DFT results

According to r2SCAN on HSE06 geometries, the B_{N} defect in c-BN (charge +1, spin 1/2, about Cs symmetry, nucleus: N with 4 B at 1.52 to 1.58 Å, 2.64 Å from the atom with the most spin, mean of 2 alike) (remark: the ground state is unsure; the sign means little, as η is near 1) has a ¹⁴N quadrupole coupling constant e²qQ/h of 0.27 MHz.
At the DD-PBE0 on HSE06 geometries level, the Si_{Al}-N_{i} complex in AlN (charge -1, spin 1/2, about C1 symmetry, nucleus: N with 3 Al at 1.84 to 1.95 Å and 1 Si at 1.85 Å, 1.85 Å from the atom with the most spin) (remark: this charge is never the stable one; the sign means little, as η is near 1) shows a ¹⁴N quadrupole coupling constant e²qQ/h of -1.26 MHz.
According to r2SCAN on HSE06 geometries, the B_{Ga}-Be_{i} complex in GaN (charge +1, spin 1/2, about Cs symmetry, nucleus: N with 1 B at 1.64 Å, 1 Be at 1.80 Å and 3 Ga at 2.04 to 2.11 Å, 1.64 Å from the atom with the most spin, mean of 2 alike) (remark: this charge is never the stable one) has a ¹⁴N quadrupole coupling constant e²qQ/h of 1.39 MHz and a spin density integrated over the atom's Voronoi cell of 0.053 electrons.